{"compound": "TiSn3S7Te", "space_group": "R3m", "method": "DFT-PBE", "lattice constant a [Å]": 7.683, "cell parameter along the c axis [Å]": 17.49, "theoretical density [g/cm³]": 4.213, "mean nearest-neighbour distance [Å]": 2.553, "distance from tellurium to the closest atom in its first coordination shell [Å]": 2.919, "d_max from Te to its first coordination shell [Å]": 2.919}